Computed values

Al2CaAs2 in R-3m, no. 166, neutral As_Al, 65-atom supercell, referenced to the pure elements
functional: HSE06
remark: doubtful: it includes the strain energy of another functional's geometry
formation energy E_f: 2.1 eV

Pb3Sn2Se4Te in Cm, neutral Pb vacancy (site 3 of 3), 30-atom cell, from the pure elements
functional: r2SCAN
remark: doubtful
formation energy E_f: 1.4 eV

AlCuLaSi2 in I-4m2, no. 119, neutral La_Al, 25-atom supercell, referenced to the pure elements
functional: r²SCAN+SOC
remark: doubtful: it includes the strain energy of another functional's geometry
formation energy E_f: 1.7 eV

Ga4AgIr3La2 in P-4m2, no. 115, neutral La_Ga (site 2 of 3), 30-atom supercell, referenced to the pure elements
functional: r²SCAN+rVV10
formation energy E_f: 0.8 eV

Pt2MgSi2 in C2/m, no. 12, neutral C_i, 30-atom supercell, referenced to the pure elements
functional: r²SCAN+SOC
remark: doubtful: it includes the strain energy of another functional's geometry
formation energy E_f: 2.5 eV

Al3In3P5As in Pmm2, no. 25, neutral As_P (site 4 of 5), 24-atom supercell, referenced to the pure elements
functional: HSE06
remark: doubtful: it includes the strain energy of another functional's geometry
formation energy E_f: 0.1 eV

Cd2SnO4 in Pbam, neutral Sn interstitial, 28-atom cell, from the pure elements
functional: r2SCAN
remark: doubtful
formation energy E_f: 6.0 eV

TaNbNi in Fmmm, neutral Ni vacancy, 36-atom cell, from the pure elements
functional: HSE06
remark: doubtful: it includes the strain energy of another functional's geometry
formation energy E_f: 2.7 eV

AlAu in P4/nmm, no. 129, neutral Va_Al, aluminum-rich, 32 atoms/cell
functional: r²SCAN+SOC
remark: doubtful: it includes the strain energy of another functional's geometry
formation energy E_f: 0.6 eV

In3BN4 in P-43m, neutral B vacancy, 64-atom cell, from the pure elements
functional: r²SCAN+SOC
remark: doubtful: it includes the strain energy of another functional's geometry
formation energy E_f: 6.3 eV

CaMgTi2O6 in R3, neutral O vacancy (4-fold site), 40-atom cell, from the pure elements
functional: HSE06
formation energy E_f: 5.8 eV

SnI2O6F2 in P21, neutral F vacancy (site 2 of 2), 44-atom cell, from the pure elements
functional: SevenNet-0+D3(BJ) (machine-learned potential)
formation energy E_f: 2.9 eV

ZnPd14As in Amm2, no. 38, neutral Va_Pd (site 6 of 7), 32-atom supercell, referenced to the pure elements
functional: optB88-vdW
remark: doubtful: it includes the strain energy of another functional's geometry
formation energy E_f: 0.7 eV

Zn2PdTa in P4/mmm, no. 123, neutral Pd_Ta, 32-atom supercell, referenced to the pure elements
functional: PBEsol
formation energy E_f: -0.4 eV

CoFe3Mn in I4mm, no. 107, neutral Va_Fe (next to 4 Fe and 4 Mn), 25-atom supercell, referenced to the pure elements
functional: PBEsol
formation energy E_f: 2.3 eV

MgZn3O4 in Cmmm, neutral Zn-on-Mg antisite, 32-atom cell, from the pure elements
functional: AM05
remark: doubtful: it includes the strain energy of another functional's geometry
formation energy E_f: 2.7 eV

potassium iodate in R3, no. 146, neutral Va_K (12-fold site), 40-atom supercell, referenced to the pure elements
functional: HSE06
remark: doubtful: it includes the strain energy of another functional's geometry
formation energy E_f: 5.4 eV

Sc4SeS3 in Cmmm, neutral Se vacancy, 32-atom cell, from the pure elements
functional: HSE06
remark: doubtful: it includes the strain energy of another functional's geometry
formation energy E_f: 3.7 eV

MnK6Te4 in P63mc, no. 186, neutral Va_Te (8-fold site), 44-atom supercell, referenced to the pure elements
functional: HSE06
remark: doubtful: it includes the strain energy of another functional's geometry
formation energy E_f: 4.1 eV

AlB3N4 in P-43m, neutral B vacancy, 32-atom cell, from the pure elements
functional: r2SCAN
formation energy E_f: 6.8 eV

In4AsSb3 in Pm, no. 6, neutral Sb_In (site 1 of 4), 32-atom supercell, referenced to the pure elements
functional: PBEsol
remark: doubtful
formation energy E_f: 1.2 eV

Pt2Co7Fe5 in C2/m, no. 12, neutral Fe_Co (next to 6 Co, 7 Fe and 1 Pt), 28-atom supercell, referenced to the pure elements
functional: PET-OMat-S (machine-learned potential)
formation energy E_f: 0.0 eV

Ga3Pd4Ca2Sb in P-4m2, no. 115, neutral Va_Ca, 30-atom supercell, referenced to the pure elements
functional: PET-MAD-S 1.6 (machine-learned potential)
formation energy E_f: 3.4 eV

InCu6Au in P-6m2, no. 187, neutral Va_Cu (site 2 of 2), 24-atom supercell, referenced to the pure elements
functional: AM05
remark: doubtful: it includes the strain energy of another functional's geometry
formation energy E_f: 1.1 eV